L12 Fe3Pt (space group No. 221), biaxial ε_∥ = +1.5%, (111) plane
functional: PBEsol
total magnetic moment per atom: 2.1 μB per atom
observed: unstrained Fe3Pt (Cu3Au (L1_2) type, ordered, Pm-3m): saturation moment per atom = 2.2 μB (extrapolated to 0 K, magnetization)

Y2S (space group No. 186), cell parameters taken from Sc2S
functional: r2SCAN
300 K lattice-scattering resistivity in the basal plane: 60.35 μΩ cm
300 K lattice-scattering resistivity along c: 100.5 μΩ cm
λ_e-ph: 0.355
average distance an electron travels between collisions at 300 K: 5.635 nm

InB4Sb5 (space group Imm2)
functional: HSE06
DOS within ~0.2 eV of E_F: 0.034 states/eV per atom

RbPbSbCl6 (space group No. 149), at 0.5 gigapascals
functional: HSE06
calculated smallest valence-to-conduction band gap at the same k-point: 3.818 eV

Zr3TiIn2C2 (space group No. 156)
functional: r2SCAN
300 K lattice-scattering resistivity in the basal plane: 10.92 μΩ cm
300 K lattice-scattering resistivity along c: 68.67 μΩ cm
average distance an electron travels between collisions at 300 K: 14.23 nm

InAl2 (space group I4/mmm)
functional: PBEsol
V/N: 19 Å^3/atom

CaRhNiGe2 (space group No. 119)
functional: SevenNet-l3i5 (machine-learned potential)
V/N: 18 Å^3/atom

ZrWCoSi2 (space group No. 22)
functional: r2SCAN+rVV10
V/N: 15 Å^3/atom

LaBrI2 (space group No. 63), biaxial ε_∥ = +1.5%, (010) plane
functional: r2SCAN+D3(BJ)
lowest ω_opt(Γ) (< 0 if imaginary): 46.83 cm⁻¹

BaRaPd2O6 (space group No. 156)
functional: HSE06
Debye temperature (elastic): 263.7 K

Cs2Ag2ZrS3Se (space group No. 1)
functional: optB88-vdW
conduction-band effective mass: 0.36 mₑ

AlGaSe5 (space group No. 82), at 2 gigapascals
functional: PBEsol+D3(BJ)
lowest ω_opt(Γ) (< 0 if imaginary): 85.56 cm⁻¹
ε_∞ (isotropic average): 13.08
polarization-averaged long-wavelength refractive index: 3.616
n_e − n_o: -0.904

Co4S3OCl4 (space group No. 156), cell parameters taken from Ir4S3OCl4
functional: rVV10
lowest ω_opt(Γ) (< 0 if imaginary): 142.6 cm⁻¹

MgV2O6 (space group No. 12), uniaxially strained by -3.6% along [100]
functional: PBEsol
remark: doubtful: a label or description may not fit the structure that was computed
calculated smallest valence-to-conduction band gap at the same k-point: 2.731 eV

Ba4CaSe5 (space group R-3m)
functional: PBEsol
lowest ω_opt(Γ) (< 0 if imaginary): 41.58 cm⁻¹
ε_∞ (isotropic average): 5.634
polarization-averaged long-wavelength refractive index: 2.374
n_e − n_o: 0.011

half-Heusler ZrRuTe, uniaxially strained by +2.4% along [111]
functional: N12
calculated smallest valence-to-conduction band gap at the same k-point: 1.121 eV

LiAg2SO4F (space group No. 111)
functional: PBEsol
remark: doubtful: the cell and its end members may not have kept one structure
mixing enthalpy with respect to P-43m Ag3SO4F and P-43m Li3SO4F: 15.84 meV/atom

ordered Mg0.5Hg0.5S (space group No. 115)
functional: PET-OMat-S (machine-learned potential)
G_VRH: 17.53 GPa
VRH Young's modulus: 47.31 GPa
elastic stiffness c11: 82.50 GPa
elastic stiffness c12: 31.09 GPa
elastic stiffness c13: 45.54 GPa
elastic stiffness c33: 61.70 GPa

Sn3Ge8Pb (space group P3m1), -0.75% biaxial strain in the (11-20) plane
functional: PBEsol
energy relative to the unstrained structure: 0.540 meV/atom
average of the two in-plane principal stresses (tension taken as positive): -0.563 GPa

W2GaC (space group P63/mmc), at 4.5 GPa
functional: AM05
DOS within ~0.2 eV of E_F: 0.510 states/eV per atom

SnSTe (space group No. 166)
functional: rVV10
V/N: 28 Å^3/atom

CsAuF6 (space group No. 166), biaxial ε_∥ = +0.5%, (0001) plane
functional: HSE06
calculated smallest valence-to-conduction band gap at the same k-point: 4.759 eV

ordered Ge0.5Si2.5C (space group No. 160)
functional: optPBE-vdW
DOS within ~0.2 eV of E_F: 0.135 states/eV per atom

ordered InP0.75As0.25 (space group No. 160)
functional: PBEsol
remark: doubtful
phonon thermal conductivity perpendicular to the c-axis at 300 K: 28.29 W/m·K